Computed values

| formula | space group | functional | remark | energy of mixing from SrYAuSe3 and SrYAuS3 in the P21/m structure [meV/atom] |
|---|---|---|---|---|
| Sr2Y2Au2Se3S3 | Pm | HSE06 | doubtful: the cell and its end members may not have kept one structure | 31.17 |